Computed values

Formula; Symmetry; System; Theory; Remark; Result
Hf3ZrMn4Rh4Ge4; P-43m; -; LC-ωPBE; doubtful: it includes the strain energy of another functional's geometry; energy of mixing from ZrMnRhGe and HfMnRhGe in the F-43m structure -0.332 meV/atom
WRh5; P-62m; (10-10) surface, 16.3 Å film; hybrid DFT (HSE06); -; calculated band gap 0.00 eV
KInBr3; P-3; Sr substitutional on K (9-fold site), 1 in every 8 substituted; r2SCAN+D3(BJ)-ATM; -; "net spin moment of the cell 1 μB; largest spin moment on one atom 0.217 μB"
Y2IrNi (010) surface; Amm2; 7.7 Å thin film; DFT (LDA); -; work function 3.47 eV